First-principles data

## Ba2CoGa in R3m, uniaxial strain ∥ [11-20]: +1%, transverse dimensions constant
r²SCAN results
frequency of the lowest Γ-point optical mode (negative values denote imaginary frequencies): 30.64 1/cm